DFT results

| Formula | Space group | Case | Functional | Remark | Result |
|---|---|---|---|---|---|
| YPd2Si2 | I4/mmm | - | DFT (LDA) | - | electronic DOS in a window of about ±0.2 eV centered on the Fermi energy 0.496 states/eV per atom |
| dyscrasite (Ag3Sb) | Pmm2 | +2% uniaxial strain along [001] | DFT (LDA) | - | electronic DOS in a window of about ±0.2 eV centered on the Fermi energy 0.296 states/eV per atom; average Fermi velocity 9.063 10⁵ m/s |
| InGa2N2As | P3m1 | - | DFT (r2SCAN) | - | electronic DOS in a window of about ±0.2 eV centered on the Fermi energy 0.075 states/eV per atom |
| platinum germanide Pt3Ge | C2/m | - | PW91 | doubtful | electronic DOS in a window of about ±0.2 eV centered on the Fermi energy 0.228 states/eV per atom |